1. Mn4FeGa(11-2) (C2/m), slab: large: DFT-r2SCAN r2SCAN-calculated carbon adsorption energy ΔE_C 1.77 eV, r2SCAN-calculated oxygen adsorption energy ΔE_O -1.37 eV, difference in adsorption energies (C minus O) at the r²SCAN level 3.14 eV